PBE gives a sheet of Sb2SeTe2 a CBM effective mass of 0.10 m_0.
PBE predicts that Sr2HfZrO6 [P4/mbm] (+2.4% biaxial strain in the (001) plane) has a CBM effective mass of 0.65 m_0.
PBEsol predicts that InYO3 [P3m1] has a CBM effective mass of 0.30 m_0.
PBE+D3(BJ) gives Sn3S5Se [P3m1] (under 1.5 GPa pressure) a CBM effective mass of 0.32 m_0.
PBE gives ScInY2O6 [R3] a CBM effective mass of 0.49 m_0.
PBE+D4 gives Zn5S4Se [R3m] (at 3 GPa) a CBM effective mass of 0.17 m_0.
rev-vdW-DF2 gives GeBiSb3Te7 [P3m1] (-1.2% biaxial strain parallel to (0001)) (remark: doubtful: the gap is so narrow that the bands may be inverted) a CBM effective mass of 0.10 m_0.
PBEsol+D3 predicts that HgP2 [P43212] has a CBM effective mass of 0.19 m_0.
PBE+D3(BJ) predicts that SnGe3Si2N8 [Pm] (ε_biax = +1.5% in the (001) plane, all other strains zero) has a CBM effective mass of 0.29 m_0.
PBE gives Ge3Si11 [Imm2] a CBM effective mass of 0.29 m_0.
r2SCAN predicts that K2TeOF4 [Cmcm] has a CBM effective mass of 1.60 m_0.
r²SCAN+rVV10 gives NaReO4 [I41/a] (+2.4% biaxial strain in the (001) plane) a CBM effective mass of 3.84 m_0.
LDA predicts that hafnium disulfide (HfS2) [P-3m1] (at the lattice parameters of HfSe2) has a CBM effective mass of 0.65 m_0.
rev-vdW-DF2 gives YAl3B2N6 [Cm] (remark: doubtful) a CBM effective mass of 1.27 m_0.
LDA predicts that MgZnO2 [C2/m] (-2.4% uniaxial strain along [100]) has a CBM effective mass of 0.28 m_0.
LDA predicts that alpha-beryllium chloride [Ibam] (ε_biax = +2% in the (100) plane, all other strains zero) has a CBM effective mass of 0.36 m_0.